Computed values

compound  space group  system  theory  substitution energy [eV]
stibnite Sb2S3  Pnma  point defect Na_{Sb} (3-fold site), 1 in 16  PET-OMAD-S+D3(BJ) (machine-learned potential)  -0.69